Computed values

r2SCAN+rVV10 run on (H3O)In(HPO3)2 in No. 186 (remark: has imaginary modes) finished: minimum phonon frequency (negative if imaginary) = -520 cm^-1, maximum phonon frequency = 3399 cm^-1, frequency of the highest longitudinal optical (LO) mode at the Γ point = 3387 cm^-1
r2SCAN+rVV10 run on PdTi2S6 in P-1, at 600 K finished: median vg of heat-carrying phonons along the direction of lowest κ = 1.4 km s⁻¹, τ_median of heat carriers along the axis of smallest κ = 19 ps
DFT (r2SCAN) run on Ba6ZnRu2O12 in No. 12 finished: average on-site force constant of Ba = 108 N/m, average on-site force constant of Zn = 131 N/m, average on-site force constant of Ru = 525 N/m, average on-site force constant of O = 144 N/m
r2SCAN+rVV10 run on Ge2SbS3 in P21/m, at 300 K (remark: metallic, and in good metals electrons carry most of the heat; the lattice part leaves out scattering by electrons, so may be too high) finished: lattice thermal conductivity κL in the a direction = 0.69 W/(m K), lattice contribution to the b-axis thermal conductivity = 5.3 W/(m K), phonon thermal conductivity parallel to c = 0.82 W/(m K)
r2SCAN with spin–orbit coupling run on X1-Y2SiO5, conduction electrons finished: S (600 K, doping 1e+18 cm⁻³) = -673 μV K⁻¹, S (600 K, doping 1e+19 cm⁻³) = -475 μV K⁻¹, S (600 K, doping 1e+20 cm⁻³) = -284 μV K⁻¹, S (600 K, doping 1e+21 cm⁻³) = -126 μV K⁻¹
HSE06 with spin–orbit coupling run on Bi2GeTe4 in No. 166, free holes finished: maximum power factor divided by relaxation time at 300 K with a Seebeck coefficient magnitude of at least 100 μV/K = 16 ×10¹⁰ W/(m K² s)
r2SCAN+rVV10 run on C18H20MnN4O8 in No. 2 finished: centroid of the N-projected phonon DOS = 698 cm^-1, centroid of the H-projected phonon DOS = 1690 cm^-1, centroid of the Mn-projected phonon DOS = 183 cm^-1, centroid of the C-projected phonon DOS = 870 cm^-1, centroid of the O-projected phonon DOS = 440 cm^-1
r2SCAN with spin–orbit coupling run on PdSeO4 in C2/c, electrons (remark: The undoped crystal's own electrons and holes change the coefficient by 10 μV/K or more up to 10¹⁸ per cm³ at 900 K, and the second set's often at heavier doping and lower temperature too. Those values hang on the gap, and on giving electrons and holes the same relaxation time. r2SCAN usually makes a gap too narrow. HSE06 gives these bands a gap of 3.26 eV) finished: S (300 K, doping 1e+18 cm⁻³) = -745 μV K⁻¹, S (300 K, doping 1e+19 cm⁻³) = -547 μV K⁻¹, S (300 K, doping 1e+20 cm⁻³) = -351 μV K⁻¹, S (300 K, doping 1e+21 cm⁻³) = -170 μV K⁻¹